{"compound": "LiLuNiGe", "space_group": "F-43m", "method": "r²SCAN", "a-axis lattice constant [angstrom]": 6.167, "ρ_calc [g/cm3]": 8.868, "mean distance to the closest neighbouring atom [angstrom]": 2.671, "smallest interatomic separation [angstrom]": 2.671}
{"compound": "BaPbSn2O6", "space_group": "P4/mmm", "method": "r²SCAN", "a-axis lattice constant [angstrom]": 4.110, "length of lattice vector c [angstrom]": 8.210, "ρ_calc [g/cm3]": 8.117, "mean distance to the closest neighbouring atom [angstrom]": 2.219, "mean Ba–neighbor distance (12 nearest neighbors) [angstrom]": 2.916}
{"compound": "antiperovskite tetramanganese nitride", "system": "In substitutional on Mn (12-fold site), 1/32 substitution", "method": "r²SCAN", "a-axis lattice constant [angstrom]": 3.983, "avg. dopant–NN distance (12 neighbors) [angstrom]": 2.844, "atomic volume change ΔΩ/Ω0 [%]": 0.087}
{"compound": "AgZn2AlS4", "space_group": "I-42m", "system": "Cd substitutional on Zn, 1/8 substitution", "method": "r²SCAN", "a-axis lattice constant [angstrom]": 5.577, "length of lattice vector c [angstrom]": 10.66, "avg. dopant–NN distance (4 neighbors) [angstrom]": 2.519, "atomic volume change ΔΩ/Ω0 [%]": 1.667}
{"compound": "A15 V3Si", "space_group": "Pm-3n", "system": "Ru substituting for V, 1 in 24", "method": "r²SCAN", "a-axis lattice constant [angstrom]": 4.674, "avg. dopant–NN distance (14 neighbors) [angstrom]": 2.726, "atomic volume change ΔΩ/Ω0 [%]": -0.271}
{"compound": "Fr2PoCl4Br2", "space_group": "I4/mmm", "method": "r²SCAN", "a-axis lattice constant [angstrom]": 7.792, "length of lattice vector c [angstrom]": 10.74}
{"compound": "Sc2InAlN4", "space_group": "P4mm", "system": "Pb substituting for Sc (site 2 of 2), 1 in 8", "method": "r²SCAN", "a-axis lattice constant [angstrom]": 3.197, "length of lattice vector c [angstrom]": 8.906, "avg. dopant–NN distance (6 neighbors) [angstrom]": 2.416, "atomic volume change ΔΩ/Ω0 [%]": 2.875}
{"compound": "Sr3Al2As4", "space_group": "C2/c", "system": "Pb substitutional on Al, 1/8 substitution", "method": "HSE06", "a-axis lattice constant [angstrom]": 13.61, "b [angstrom]": 10.59, "length of lattice vector c [angstrom]": 6.903, "avg. dopant–NN distance (4 neighbors) [angstrom]": 2.775, "atomic volume change ΔΩ/Ω0 [%]": 2.313}
{"compound": "potassium astatide (KAt)", "space_group": "Fm-3m", "method": "HSE06", "a-axis lattice constant [angstrom]": 7.328, "ρ_calc [g/cm3]": 4.204, "mean distance to the closest neighbouring atom [angstrom]": 3.664, "smallest interatomic separation [angstrom]": 3.664}
{"compound": "2H-copper aluminum oxide", "system": "Ta substitutional on Cu, Ta doping level: 12.5%", "method": "r²SCAN", "a-axis lattice constant [angstrom]": 2.843, "length of lattice vector c [angstrom]": 11.55, "avg. dopant–NN distance (2 neighbors) [angstrom]": 1.967, "atomic volume change ΔΩ/Ω0 [%]": 2.106}
{"compound": "ZnPS3", "space_group": "R-3", "system": "O substituting for S, 1 in 24", "method": "r²SCAN+D3(BJ)", "a-axis lattice constant [angstrom]": 5.921, "length of lattice vector c [angstrom]": 19.22, "avg. dopant–NN distance [angstrom]": 1.527, "atomic volume change ΔΩ/Ω0 [%]": -0.864}
{"compound": "CuRhSnSe4", "space_group": "Imma", "system": "Cd substitutional on Rh, 1/4 substitution", "method": "r²SCAN", "a-axis lattice constant [angstrom]": 7.664, "b [angstrom]": 7.625, "length of lattice vector c [angstrom]": 10.69, "avg. dopant–NN distance (6 neighbors) [angstrom]": 2.755, "atomic volume change ΔΩ/Ω0 [%]": 2.456}
{"compound": "In7P2As2Sb3", "space_group": "R3m", "system": "Ga substituting for In (site 6 of 7), 3.57% Ga", "method": "r²SCAN", "a-axis lattice constant [angstrom]": 4.405, "length of lattice vector c [angstrom]": 75.64, "avg. dopant–NN distance (4 neighbors) [angstrom]": 2.574, "atomic volume change ΔΩ/Ω0 [%]": -0.727}
{"compound": "SrMnP", "space_group": "P4/nmm", "method": "r²SCAN", "a-axis lattice constant [angstrom]": 3.777, "length of lattice vector c [angstrom]": 9.484}
{"compound": "cubic magnesium silicide", "system": "Zr substitutional on Mg, Zr doping level: 6.25%", "method": "r²SCAN", "a-axis lattice constant [angstrom]": 6.344, "avg. dopant–NN distance (4 neighbors) [angstrom]": 2.724, "atomic volume change ΔΩ/Ω0 [%]": 0.275}
{"compound": "HfFe5", "space_group": "F-43m", "system": "Cu substitutional on Fe (16-fold site), 1/20 substitution", "method": "r²SCAN", "a-axis lattice constant [angstrom]": 6.833, "avg. dopant–NN distance (16 neighbors) [angstrom]": 2.872, "atomic volume change ΔΩ/Ω0 [%]": -0.239}
{"compound": "BaTeS", "space_group": "P21/m", "method": "r²SCAN+D3(BJ)", "a-axis lattice constant [angstrom]": 4.482, "b [angstrom]": 4.445, "ρ_calc [g/cm3]": 4.953, "mean distance to the closest neighbouring atom [angstrom]": 2.729, "average distance from Te to the nearest atom [angstrom]": 2.500}
{"compound": "orpiment (arsenic trisulfide)", "space_group": "P21/c", "system": "Br substitutional on S (site 1 of 3), Br doping level: 8.33%", "method": "r²SCAN+D3(BJ)", "a-axis lattice constant [angstrom]": 4.333, "b [angstrom]": 9.642, "length of lattice vector c [angstrom]": 12.22, "avg. dopant–NN distance (2 neighbors) [angstrom]": 2.883, "atomic volume change ΔΩ/Ω0 [%]": 2.278}
{"compound": "molybdenum mononitride (MoN)", "space_group": "P31c", "system": "As substitutional on Mo (site 1 of 2), 1/24 substitution", "method": "r²SCAN", "a-axis lattice constant [angstrom]": 5.743, "length of lattice vector c [angstrom]": 5.672, "avg. dopant–NN distance (6 neighbors) [angstrom]": 2.252, "atomic volume change ΔΩ/Ω0 [%]": 0.860}
{"compound": "BaSrZnAs2", "space_group": "Cmc21", "method": "r²SCAN", "a-axis lattice constant [angstrom]": 4.424, "b [angstrom]": 17.16, "length of lattice vector c [angstrom]": 7.606}
{"compound": "TiMnGa4", "space_group": "P4/mmm", "system": "vanadium substitutional on Ti, 1/4 substitution", "method": "r²SCAN", "remark": "doubtful: the cells may be in different spin or electronic states, so their differences needn't come from the stated change", "a-axis lattice constant [angstrom]": 4.426, "length of lattice vector c [angstrom]": 5.396, "avg. dopant–NN distance (10 neighbors) [angstrom]": 2.611, "atomic volume change ΔΩ/Ω0 [%]": 3.720}
{"compound": "hexagonal WSi2", "space_group": "P6222", "system": "Fe substituting for W, 1 in 9", "method": "r²SCAN", "a-axis lattice constant [angstrom]": 4.572, "length of lattice vector c [angstrom]": 6.571, "avg. dopant–NN distance (10 neighbors) [angstrom]": 2.579, "atomic volume change ΔΩ/Ω0 [%]": -0.739}
{"compound": "La2NiGa8", "space_group": "Cmmm", "system": "Si substituting for Ga (site 2 of 3), 1 in 24", "method": "PBEsol", "a-axis lattice constant [angstrom]": 6.094, "b [angstrom]": 6.105, "length of lattice vector c [angstrom]": 11.37, "avg. dopant–NN distance (12 neighbors) [angstrom]": 3.049, "atomic volume change ΔΩ/Ω0 [%]": -0.310}
{"compound": "Sr3In7Ga4", "space_group": "P-1", "method": "r²SCAN", "a-axis lattice constant [angstrom]": 4.619, "b [angstrom]": 9.061, "length of lattice vector c [angstrom]": 9.520}
{"compound": "PuRuB4", "space_group": "Cmmm", "system": "W substituting for Pu, 1 in 4", "method": "PBEsol", "remark": "not the ground state", "a-axis lattice constant [angstrom]": 7.258, "b [angstrom]": 9.299, "length of lattice vector c [angstrom]": 3.406, "avg. dopant–NN distance (18 neighbors) [angstrom]": 2.707, "atomic volume change ΔΩ/Ω0 [%]": -3.406}
{"compound": "orthorhombic perovskite zinc metagermanate", "system": "In substitutional on Zn, 1/8 substitution", "method": "r²SCAN", "a-axis lattice constant [angstrom]": 5.124, "b [angstrom]": 7.392, "length of lattice vector c [angstrom]": 5.046, "avg. dopant–NN distance (4 neighbors) [angstrom]": 2.141, "atomic volume change ΔΩ/Ω0 [%]": 3.193}
{"compound": "lithium bismuthate (LiBiO3)", "space_group": "R3c", "system": "Hf substitutional on Bi, 1/8 substitution", "method": "r²SCAN", "a-axis lattice constant [angstrom]": 5.300, "length of lattice vector c [angstrom]": 14.25, "avg. dopant–NN distance (6 neighbors) [angstrom]": 2.077, "atomic volume change ΔΩ/Ω0 [%]": -0.317}
{"compound": "ScSnSbTe4", "space_group": "Cm", "method": "r²SCAN+rVV10", "a-axis lattice constant [angstrom]": 7.409, "b [angstrom]": 4.277, "length of lattice vector c [angstrom]": 14.13, "ρ_calc [g/cm3]": 5.992, "mean distance to the closest neighbouring atom [angstrom]": 2.982, "mean Sn–neighbor distance (6 nearest neighbors) [angstrom]": 3.147}
{"compound": "ordered FeGa0.25Al0.75", "space_group": "Pmmm", "system": "Zn substitutional on Fe (next to 6 Al and 2 Ga), Zn doping level: 6.25%", "method": "PBEsol", "a-axis lattice constant [angstrom]": 2.856, "b [angstrom]": 4.039, "length of lattice vector c [angstrom]": 8.089, "avg. dopant–NN distance (8 neighbors) [angstrom]": 2.570, "atomic volume change ΔΩ/Ω0 [%]": 1.114}
{"compound": "L12 CrPt3", "space_group": "Pm-3m", "system": "Li substitutional on Cr, 1/8 substitution", "method": "r²SCAN", "a-axis lattice constant [angstrom]": 3.889, "avg. dopant–NN distance (12 neighbors) [angstrom]": 2.748, "atomic volume change ΔΩ/Ω0 [%]": -0.380}
{"compound": "TiCr6P4", "space_group": "P-6m2", "system": "As substituting for P (6-fold site), 12.5% As", "method": "PBEsol", "a-axis lattice constant [angstrom]": 7.035, "length of lattice vector c [angstrom]": 3.106, "avg. dopant–NN distance (6 neighbors) [angstrom]": 2.416, "atomic volume change ΔΩ/Ω0 [%]": 1.877}
{"compound": "ordered In0.75Ga0.25P0.25Sb0.75", "space_group": "P1", "method": "r²SCAN", "a-axis lattice constant [angstrom]": 4.439, "b [angstrom]": 7.648, "length of lattice vector c [angstrom]": 7.730}